| crystal | space group | system | functional | result |
|---|---|---|---|---|
| SnAs2 | Pbam | temperature: 900, bands: hse06, carriers: electrons, doping: 19 | phonons at Γ and the response to a field (r2SCAN+rVV10) | ε_static as supplied to AMSET 15.9; effective polar optical phonon energy ħω_po 20 meV |
| As1 Se3 Sn4 | R-3m, no. 166 | - | PBEsol | volume 25.4 Å³ per atom |
| Al3 Mn4 Si5 | P4mm, no. 99 | - | r2SCAN | bulk modulus 182 GPa |
| Al1 Cu4 Zn5 | P4/m, no. 83 | - | r2SCAN | formation enthalpy -0.12 eV atom⁻¹ |
| Fe1 Mg30 O32 V1 | P4/mmm, no. 123 | - | r2SCAN+U | formation enthalpy -2.96 eV atom⁻¹ |
| Al1 Bi4 Cs4 Ga1(011) surface | Pnma, no. 62 | - | r2SCAN | VBM depth below vacuum 2.82 eV |
| Ca1 N2 Nb1 | R-3m, no. 166 | compare: mixture | RPBE | RPBE equilibrium volume 12.46 Å³ per atom; energy of formation E_f at the RPBE level -0.970 eV atom⁻¹ |
| Pb1 Sb2 Te4 | R-3m, no. 166 | - | HSE06+D3 | volume 31.1 Å³ per atom |